Q: What does DD-r²SCAN give for the Au<sub>C</sub> defect in C (carbon) [Fd-3m, No. 227] (lowest-energy configuration for each charge state) (remark: the spin is unsure)?
A: The relaxation volume (charge -1, Fermi level at the valence band top) is 16.1 Å³, the relaxation volume (charge -1, Fermi level at the conduction band bottom) is 15.2 Å³, the slope of the formation energy with tensile biaxial strain in the (001) plane (charge -1, Fermi level at the valence band top) is -840 meV/%, the slope of the formation energy with tensile strain under uniaxial stress along [110] (charge -1, Fermi level at the valence band top, minimum over orientations) is -466 meV/% and the slope of the formation energy with tensile strain under uniaxial stress along [110] (charge -1, Fermi level at the valence band top, maximum over orientations) is -366 meV/%.

Q: What does HISS give for hydrogen at an interstitial site near the interface of nitrided SiO<sub>2</sub> with the polar basal faces of 4H-SiC (depth 1.9 Å in a-SiO<sub>2</sub> from interface 1, Si-face 4H-SiC(0001)/nitrided SiO<sub>2</sub>, binds to 1 N in charge state +1 and to 1 Si in charge state -1) (remark: one site in one model; a metastable level in HSE06; the same calculation in HSE06 missed its lab check)?
A: The transition level above valence band of 4H-SiC (0/-1) is 1.01 eV.

Q: What does LAK + Landauer transport give for carbon interstitial in the asymmetric 61.9° (1 -5 5)/(-7 -1 1) coincidence boundary (Σ17) of bcc molybdenum (64 sites prescreened with a machine-learned potential, this one at rank 27 from the most stable, 0.71 solute atoms per square nanometre) (remark: the same calculation in r2SCAN missed its lab check on pure metals' clean boundaries)?
A: The specific resistance added to the clean boundary's is -0.023 fΩ m², the specific resistance is 1.00 fΩ m², the mean electron reflection probability (incident from the (1 -5 5) grain) is 52.5 %, the mean electron reflection probability (incident from the (-7 -1 1) grain) is 55.2 % and the Landauer conductance per area is 0.5373 ×10¹⁵ S/m².

Task: estimate the PBEsol (partly with r²SCAN force constants) + T-matrix result for P on B's site in BN [F-43m] (charge +1, 1 unpaired electron) (remark: not checked against measurements; the defect's scattering is probably a little low; a weak resonance can come from the cell's size; leaves out scattering by the defect's spin or reorientation).
Answer: resonant phonon-scattering frequency 11 THz

Q: What does harmonic transition-state theory on rev-vdW-DF2 give for the reaction SiH2OC(CH3)(CHC(CH3)(O))* → SiHOC(CH3)(CHC(CH3)(O))* + H* on Ni(111) (remark: this method missed its lab check on barriers)?
A: The log10 of the forward rate constant in s⁻¹ (200 °C) is 13.0, the log10 of the forward rate constant in s⁻¹ (300 °C) is 13.1, the log10 of the forward rate constant in s⁻¹ (400 °C) is 13.1 and the log10 of the backward rate constant in s⁻¹ (300 °C, per site at unit coverages) is 9.4.

Task: estimate the r²SCAN on r²SCAN+rVV10 geometries result for one CO molecule in a-SiO<sub>2</sub> (diffusion bottleneck of a single cell, in an Si9O9 ring, centered 2.25 Å from the closest atom of the guest-free glass, closest contact d(C–O) = 2.56 Å) (remark: not checked against measurements; a learned potential made the glass).
Answer: barrier to permeation (highest point of the easiest path through the glass, relative to the free gas) 1.01 eV and barrier to diffusion (highest point of the easiest path through the glass, relative to the lowest site) 1.13 eV

Task: estimate the r²SCAN result for an In atom (bonded to 5 O; 3.51 Å from the defect) at interstitial H (charge +1; as a hydroxyl; nearest metals In at 2.4 Å, In at 2.8 Å, Zn at 2.8 Å, In at 2.8 Å and In at 2.9 Å) in amorphous In-Ga-Zn oxide (In:Ga:Zn = 3:1:1) (remark: such values missed their lab check, which had only other elements; a learned potential made the glass).
Answer: quadrupole coupling C_Q of ¹¹⁵In 247 MHz and field-gradient asymmetry η 0.59

Q: What does PBE0-D3(BJ)//ωB97X-D3(BJ) give for the reaction SbClBr(g) + e⁻ → SbBr⁺(g) + Cl⁻(g) + e⁻ (remark: not checked against measurements)?
A: The thermochemical threshold energy at 0 K is 7.95 eV.

Task: estimate the r²SCAN + T-matrix and Boltzmann transport result for the Nb<sub>Si</sub> defect in 4H-silicon carbide [P6<sub>3</sub>mc, No. 186] (4H, Si(k) site, q = +1, defect concentration 1×10²⁰ cm⁻³, free-carrier scattering neglected) (remark: this method missed its lab check on dopants that give free carriers; the defect's scattering is probably a little low).
Answer: mean phonon-defect scattering rate (2 THz) 0.81 ns⁻¹, mean phonon-defect scattering rate (3 THz) 6.7 ns⁻¹, mean phonon-defect scattering rate (4 THz) 76 ns⁻¹, mean phonon-defect scattering rate (6 THz) 270 ns⁻¹, mean phonon-defect scattering rate (8 THz) 93 ns⁻¹ and mean phonon-defect scattering rate (12 THz) 72 ns⁻¹

Task: estimate the RPBE result for the Al vacancy on Al/Lu-terminated C15 Al2Lu(110) (bulk-truncated surface, most stable termination) (remark: the same calculation in r2SCAN missed its lab check on pure metals' adatoms; its lowest form is Al vacancy plus Al on Lu's site plus Lu on Al's site; a lower path may exist; this ideal face wouldn't be stable in equilibrium).
Answer: migration barrier (across [-110]) 2.09 eV, activation energy of diffusion, formation plus migration (across [-110], stoichiometric crystal at 300 °C) 2.78 eV and migration barrier counted from the lowest metastable state on its path (across [-110]) 2.01 eV

Task: estimate the rev-vdW-DF2 result for CH<sub>3</sub>F adsorbed on the Al/Co-terminated CoAl(110) surface (remark: this method missed its lab check).
Answer: adsorption energy (negative if bound) -0.22 eV and formation energy (against CH4(g), HF(g) and H2(g)) 0.89 eV

Q: What does r²SCAN on r²SCAN+rVV10 geometries give for a freestanding ZrO<sub>2</sub> thin film with (111) surfaces and 5 cation layers derived from the cubic P-43m structure (1 HF adsorbed on each surface per 45 Å² cell) (remark: not checked against measurements; the film left that phase as it relaxed, and what it became depends on the search; the bare film was held to its symmetry)?
A: The energy change from the bare film (per HF taken up, negative if favorable) is -2.391 eV.

Q: What does LAK on r²SCAN geometries give for a Zn atom (bonded to 4 O at 1.88 to 2.08 Å) in amorphous In-Zn oxide (In:Zn = 2:1) (defect-free, quenched sample 2) (remark: such values missed their lab check; a learned potential made the glass)?
A: The quadrupole coupling C_Q of ⁶⁷Zn is 32.6 MHz.

Q: What does B2GP-PLYP-D3(BJ)//ωB97X-D3(BJ) give for gaseous Al(Me-amd) (name: (N,N'-dimethylacetamidinato)aluminium) (remark: not checked against measurements; the ion is at best metastable; a dipole-bound anion wouldn't show in this basis)?
A: The adiabatic electron affinity is -0.39 eV.

Task: estimate the r²SCAN+rVV10//rev-vdW-DF2 result for adsorbed CH<sub>3</sub>CHCH<sub>2</sub> on the Si-terminated (011) surface of MnP-type RhSi (axis convention b < a < c) (remark: the same calculation in rev-vdW-DF2 missed its lab check on binding energies).
Answer: harmonic free energy of adsorption at 10 Pa (200 °C) 0.26 eV, harmonic free energy of adsorption at 10 Pa (300 °C) 0.53 eV and harmonic free energy of adsorption at 10 Pa (400 °C) 0.80 eV

Q: What does r²SCAN give for interstitial H in amorphous In-Ga-Zn oxide (In:Ga:Zn = 2:1:3) (162-atom sample no. 2, Fermi level at the conduction band minimum, against ½H2) (remark: a learned potential made the glass; not checked against measurements)?
A: The formation energy at the most stable site (charge +1) is -1.47 eV and the formation energy at the most stable site (charge -1, counting only the hydride at -1) is 0.72 eV.

Task: estimate the GGA-PBEsol result for P on W's site in W [Im-3m] (remark: this method missed its lab check).
Answer: relaxation volume -3.8 Å³, slope of the formation energy with tensile biaxial strain in the (110) plane 89 meV/% and slope of the formation energy with tensile strain under uniaxial stress along [100] 34 meV/%

Task: estimate the TASK result for AuCd-type MoPt (remark: not checked against measurements).
Answer: Fermi surface area summed over both spins 31.3 Å⁻², mean Fermi velocity 5.84 ×10⁵ m/s and density of states at the Fermi level 0.649 states/(eV atom)

Task: estimate the r²SCAN+rVV10 result for polar orthorhombic (Pca21) Hf0.5Zr0.5O2 with Y on 6.25% of the cation sites and compensating vacancies on 1.56% of the O sites ((001) film at +1% biaxial strain, one quasi-random Hf15Zr15Y2O63 cell, uniform polarization reversal with the polar and spacer layers swapping roles) (remark: not checked against measurements).
Answer: switching barrier 34.3 meV per formula unit, energy of the reversed state relative to the start, with the dopants left in place 13.6 meV per formula unit and spontaneous polarization (half the charge switched along c) 45.2 μC/cm²

Q: What does r²SCAN ΔSCF on r²SCAN+rVV10 geometries give for a C atom (in C6MoO6; bonded to O and Mo; 4.0 Å above the adsorbate-free surface's top heavy atom) of reacted Mo(CO)6 (turned into C6H2MoNO6 (with NH2 from the slab, on Si)) on NH<sub>2</sub>/NH-terminated a-Si<sub>3</sub>N<sub>4</sub> (4.3 NH<sub>2</sub> nm⁻², 4.3 NH nm⁻²) (adsorbed at an areal density of 0.86/nm²) (remark: its lab check passed, but had no case like this; one small patch, and a learned potential made the glass; the surface is metastable, as it has a lower form; other products may be lower)?
A: The core-level C 1s binding energy (from the vacuum level of the adsorbate-free surface, calibrated to one measured line) is 290.40 eV.

Task: estimate the HSE06 (partly with r²SCAN force constants) + T-matrix and Boltzmann transport result for the Cr<sub>Al</sub> defect in AlN (aluminum nitride) (defect charge +1, spin moment 2 μ<sub>B</sub>, concentration 1·10²⁰ cm⁻³, neglecting scattering by free electrons and holes) (remark: the same calculation in r2SCAN missed its lab check on dopants that give free carriers; leaves out scattering by the defect's spin or reorientation).
Answer: mean phonon-defect scattering rate from the mass change alone (2 THz) 0.11 ns⁻¹, mean phonon-defect scattering rate from the mass change alone (3 THz) 0.65 ns⁻¹, mean phonon-defect scattering rate from the mass change alone (4 THz) 2.7 ns⁻¹, mean phonon-defect scattering rate from the mass change alone (6 THz) 37 ns⁻¹, mean phonon-defect scattering rate from the mass change alone (8 THz) 47 ns⁻¹ and mean phonon-defect scattering rate from the mass change alone (12 THz) 37 ns⁻¹

Task: estimate the rev-vdW-DF2 result for the elementary step CH<sub>3</sub>CH<sub>2</sub>OH* → CH<sub>2</sub>CH<sub>2</sub>OH* + H* on CO-covered Rh(111) with 9.9 preadsorbed CO per nm² (A = 1.01 nm²).
Answer: C-H distance in the transition state (breaking bond) 1.60 Å, magnitude of the transition state's imaginary frequency (rigid slab) 908 cm-1, net Bader charge on the adsorbate in the transition state 0.18 e and zero-point correction to the forward barrier -0.16 eV

Q: What does r²SCAN give for an In atom (bonded to 6 O; 3.59 Å from the defect) at an O vacancy (charge +2; the missing O was bonded to 1 In, 1 Ga and 2 Zn; nearest metals Zn at 2.2 Å, Zn at 2.4 Å, In at 2.4 Å, Ga at 3.0 Å and In at 3.6 Å) in amorphous InGaZnO<sub>4</sub> (remark: such values missed their lab check, which had only other elements; a learned potential made the glass; includes a lasting rearrangement of the glass)?
A: The quadrupole coupling C_Q of ¹¹⁵In is -237 MHz and the field-gradient asymmetry η is 0.47.

Q: What does r²SCAN+rVV10 give for the reaction Zr(OCH3)* + 3 F* → ZrF3(OCH3)(g) at the added Zr atom (originally bonded to 6 F) on β-ZrF<sub>4</sub>(100) decorated with a single ZrF<sub>4</sub> unit (cell area 1.54 nm²) (remark: not checked against measurements; a state may be metastable)?
A: The desorption energy of the etch product is 2.38 eV.